DFT results

interstitial H near the interface of SiO2 on relaxed Si0.5Ge0.5(001) (1.0 Å inward from interface 2 in amorphous SiO₂, bonded to 1 Ge + 1 Si at q = +1 and to 1 Si at q = -1) was studied in r²SCAN (remark: one site in one model; the same calculation in HSE06 missed its lab check), where its thermodynamic charge transition level ε(+1/-1) referenced to the Si₀.₅Ge₀.₅ valence band maximum equals 0.33 eV.